First-principles data

compound, space group, system, functional, remark, result, lab value
MgAgP(110) surface, No. 216, 10.7 Å film, HSE12s, -, theoretical energy band gap 0.7 eV, -
CoPtIr2Ge2Si6, No. 6, -, vdW-DF, -, "near-Fermi-level density of states (DOS, window half-width ≈ 0.4 eV) 0.293 states/eV per atom", -
Pt4Cu, No. 87, -, MACE-MPA-0 (machine-learned potential), -, compression modulus 227 GPa, -
MgHgZnS3, Imm2, "(010) surface, 8.0 Å film", PBEsol+D3(BJ)+U, -, EA 4.3 eV, -
gamma-magnesium orthogermanate, -, "Si substituting for Ge (SiGe), 1 in 8", LDA, -, theoretical widest DOS gap near the Fermi level E_F 3.522 eV; theoretical energy gap between occupied and unoccupied states 3.522 eV, "Mg2GeO4 (spinel, Fd-3m): optical gap = 5.1 eV (film, spectroscopic ellipsometry)"
magnesium metagermanate (MgGeO3), No. 11, -, r2SCAN+D3(BJ), -, E_form -2.4 eV per atom, MgGeO3 (phase not stated): formation enthalpy = -1208.3 kJ/mol (298 K)
Ga2Al2NP3, P3m1, -, PBEsol, -, volume 18 Å^3/atom, -
K2BaCuN6O12, Fmmm, "neutral Ba-on-K antisite, 44-atom cell", r2SCAN+D3(BJ), -, net μ_spin per cell 1 μB; maximum site-projected spin moment 0.319 μB, -
SrYZn2Ga2, No. 12, "La substituting for Sr (LaSr), 1 in 4", r2SCAN+SOC, -, "near-Fermi-level density of states (DOS, window half-width ≈ 0.4 eV) 0.382 states/eV per atom", -
Ru2CoNi3, P3m1, "(11-20) surface, 5.2 Å film", PBEsol, -, "near-Fermi-level density of states (DOS, window half-width ≈ 0.2 eV) 1.720 states/eV per atom; spin polarisation in the vicinity of the Fermi level -45.06 %; maximum site-projected spin moment 1.823 μB", -
TaWMo2Se8, No. 44, "In substituting for Mo (InMo), 1 in 4", MACE-MPA-0 (machine-learned potential), doubtful: it includes the strain energy of another functional's geometry, substitution energy E_sub 3.6 eV, -
aluminum diboride (AlB2), No. 191, "Mn substituting for Al (MnAl), 1 in 24", HISS, -, "near-Fermi-level density of states (DOS, window half-width ≈ 0.4 eV) 0.103 states/eV per atom; spin polarisation in the vicinity of the Fermi level -1.77 %; net μ_spin per cell 4.118 μB; maximum site-projected spin moment 4.086 μB", -
orthorhombic perovskite BTO, -, "Au substituting for Ti (AuTi), 1 in 6", LMBJ, -, net μ_spin per cell 1 μB; maximum site-projected spin moment 0.369 μB, -
CdSn3O4, P21/m, "neutral Cd-on-Sn antisite (site 2 of 3), 32-atom cell, from the pure elements", optB86b-vdW, doubtful: it includes the strain energy of another functional's geometry, defect formation enthalpy ΔH_f 1.9 eV, -
YPtZnAl2, No. 107, -, r²SCAN, -, "near-Fermi-level density of states (DOS, window half-width ≈ 0.4 eV) 0.463 states/eV per atom", -
CoNi2, P-3m1, "(0001) surface, 6.0 Å film", rVV10, -, workfunction 5.1 eV, -
TaRe3S4Te4, No. 160, "Sb substituting for Ta (SbTa), 1 in 4", r2SCAN+SOC, doubtful: it includes the strain energy of another functional's geometry, substitution energy E_sub 3.0 eV, -
BaAu3Ge, -, "(100) film, about 12 Å thick (on the ordered crystal's own axes), with Ag for the outermost Au", HSE06, -, "near-Fermi-level density of states (DOS, window half-width ≈ 0.2 eV) 0.401 states/eV per atom", -
YPt2Al3, No. 191, "Cd substituting for Al (CdAl), 1 in 18", rev-vdW-DF2, -, "near-Fermi-level density of states (DOS, window half-width ≈ 0.4 eV) 0.408 states/eV per atom", -
Pd4Ag, No. 166, "neutral Pd vacancy (VPd) (next to 3 Ag and 9 Pd), 35-atom cell, Pd-rich", PBEsol, -, defect formation enthalpy ΔH_f 1.5 eV, -
Sc3Ru2Co, No. 12, "Fe substituting for Ru (FeRu), 1 in 8", HSE06, "doubtful: the cells may be in different spin or electronic states, so their differences needn't come from the stated change", substitution energy E_sub -1.0 eV, -
Li4OBr2, No. 139, "Zn substituting for Li (ZnLi) (10-fold site), 1 in 36", HSE06, -, a-axis length 3.922 Å; c-axis lattice parameter 13.98 Å; average distance from the dopant site to its 2 nearest neighbors 2.099 Å; relative change in volume per atom 2.162 %, -
In3Ga3P2As4, No. 1, "neutral In-on-As antisite (InAs) (site 1 of 4), 24-atom cell, from the pure elements", LDA, doubtful: it includes the strain energy of another functional's geometry, defect formation enthalpy ΔH_f 1.5 eV, -
U2Ir2Sn, P4/mbm, -, r²SCAN, -, "near-Fermi-level density of states (DOS, window half-width ≈ 0.2 eV) 1.337 states/eV per atom; spin polarisation in the vicinity of the Fermi level 48.21 %; maximum site-projected spin moment 1.767 μB", -